DFT results

At the WC level, Na$_2$Li$_2$ZrS$_2$O$_2$ (space group C2/m) shows a hole effective mass (harmonic mean over directions) of 0.642 m_e.